Simulation summary

DFT-PBE predicts that Au4 Br2 Cl1 N3 in C2, No. 5 has an enthalpy of formation of 0.85 eV/atom. DFT-PBEsol predicts that the (11-20) surface of ordered Ga<sub>0.5</sub>Al<sub>0.5</sub>N in R-3m, No. 166 (4.4 Å slab) has a calculated E<sub>gap</sub> of 0.00 eV. revPBE gives a sheet of In5GaTe3Se3 (remark: doubtful) an EA of 3.77 eV. r²SCAN+D3(BJ) predicts that Ga2 Ge1 Pb1 Te2 in C2/m, No. 12 has an enthalpy of formation of -0.16 eV/atom.